At the N12 level, MgCd2O3 (space group P-3m1) (-0.75% biaxial strain in the (0001) plane) shows a calculated minimum vertical band gap of 0.866 eV. According to DD-PBE0, GaIn2Na3O6 (space group P-31m, #162) (-2% uniaxial strain parallel to [0001]) has a calculated minimum vertical band gap of 5.068 eV. According to sX-LDA, MgCaSrPSb (space group Cmc2_1, #36) has a calculated minimum vertical band gap of 1.316 eV. According to r²SCANh, ordered Ga0.625In0.375N (space group P3m1, #156) has a calculated minimum vertical band gap of 1.333 eV. According to DFT-PBEsol, tetragonal scheelite BiVO4 (space group I41/a) (-2% biaxial strain in the (001) plane) has a calculated minimum vertical band gap of 2.149 eV. At the hybrid DFT (HSE06) level, AlMgTlI2Br4 (space group C2, #5) shows a calculated minimum vertical band gap of 3.955 eV. According to HSE03, YRb3Br6 (space group R-3, #148) has a calculated minimum vertical band gap of 5.422 eV. At the B3PW91 level, MgHg4SeTe4 (space group Imm2) shows a calculated minimum vertical band gap of 0.528 eV. At the HISS level, Zn2HgSeTe2 (space group Imm2, #44) (-0.5% uniaxial strain parallel to [010]) shows a calculated minimum vertical band gap of 1.465 eV, a strain energy of 0.147 meV/atom and a uniaxial stress (+ tensile, − compressive) of -0.331 GPa. According to hybrid DFT (HSE06), Mg2CaNAs (space group P4/mmm, #123) has a calculated minimum vertical band gap of 0.615 eV and a median of the energy distribution of optical transitions of 4.557 eV. According to DFT-PBEsol, c-Zr3N4 (space group I-43d) (+1% biaxial strain in the (110) plane, other dimensions held) has a calculated minimum vertical band gap of 0.662 eV. Experimentally, unstrained Zr3N4 (cubic (c-Zr3N4), I-43d) has a band gap of 1.6 eV. According to B1WC, CsRbOsO2F4 (space group Cm) (+1.5% biaxial strain in the (001) plane) has a calculated minimum vertical band gap of 2.943 eV. According to hybrid DFT (HSE06), HgPbF6 (space group R-3) has a calculated minimum vertical band gap of 2.956 eV. According to DD-RSH-CAM, CdK2GeSe4 (space group I-4, #82) has a calculated minimum vertical band gap of 3.179 eV. At the r²SCANh level, Cs2CdSnBr6 (space group Fm-3m) shows a calculated minimum vertical band gap of 2.818 eV. According to HSE06+D3(BJ), PSeBr (space group R3m, #160) has a calculated minimum vertical band gap of 1.447 eV and a hole conductivity effective mass (directional harmonic mean) of 0.510 m_e. According to hybrid DFT (HSE06), ordered AlP0.25As0.75 (space group Pmm2, #25) (-4.5% uniaxial deformation along [001], cell otherwise fixed) has a calculated minimum vertical band gap of 1.754 eV. At the DFT (r2SCAN) level, Lu2Ti2O7 (space group C2/m) (-3% uniaxial strain along [001]) shows a calculated minimum vertical band gap of 4.284 eV. At the r²SCAN+D3(BJ)-ATM level, Ga4CdP4Te (space group R3m, #160) shows a calculated minimum vertical band gap of 0.341 eV. At the hybrid DFT (HSE06) level, Au2Cs3Br (space group P4/mmm, #123) shows a calculated minimum vertical band gap of 2.595 eV. At the DFT-PBEsol level, ordered Sn0.5Ge0.5Te (space group Cm, #8) shows a calculated minimum vertical band gap of 0.162 eV. At the DFT (LDA) level, NaSrAs (space group F-43m) shows a calculated minimum vertical band gap of 1.545 eV. At the DFT-PBEsol level, ordered BeCd0.5Zn0.5Te2 (space group I-4, #82) shows a calculated minimum vertical band gap of 2.001 eV. At the DD-RSH-CAM level, Rb2H2Te (space group C2/c, #15) (remark: doubtful: the step to a band edge, which was taken from another method's bands, may not hold here) shows a calculated minimum vertical band gap of 5.086 eV. At the AK13 level, PbAg2Se2 (space group P-3m1) shows a calculated minimum vertical band gap of 1.333 eV. At the HSE03 level, Zn4Cd2MgO7 (space group R3m, #160) shows a calculated minimum vertical band gap of 1.474 eV. At the TASK level, Ge (germanium) (space group P4_32_12, #96) (biaxially strained by +3% in the (001) plane, cell otherwise fixed) shows a calculated minimum vertical band gap of 0.722 eV. According to HSE12s, RbTlCuAuI4 (space group C2) has a calculated minimum vertical band gap of 3.821 eV. At the DD-PBE0 level, InSc2N3 (space group P-3m1, #164) (+1% uniaxial deformation along [0001], cell otherwise fixed) shows a calculated minimum vertical band gap of 2.810 eV. At the GW (G₀W₀@r²SCAN) level, In2C3N6 (space group C2/m, #12) (keeping the Y2C3N6 lattice) shows a calculated minimum vertical band gap of 1.879 eV. According to DSH, BiSbOS2 (space group Ima2, #46) (keeping the YBiOS2 lattice) has a calculated minimum vertical band gap of 1.677 eV. At the hybrid DFT (HSE06) level, cubic gallium(III) nitride (+3% uniaxial deformation along [111], cell otherwise fixed) shows a calculated minimum vertical band gap of 2.698 eV. Measurements on unstrained GaN (zincblende, F-43m) find a band gap of 3.27 eV (direct).